DFT results

wolframite-type indium niobate, -2% biaxial strain in the (001) plane
functional: HSE06+BSE
binding energy of the first direct exciton: 0.616 eV
excitation energy of the lowest-lying bright excitonic state: 4.602 eV
589 nm refractive index with excitonic contributions included: 2.302

Ta2VTiHfC5 in #6
functional: PBEsol
mean density of states in a window of roughly ±0.4 eV centred on E_F: 0.326 states/eV per atom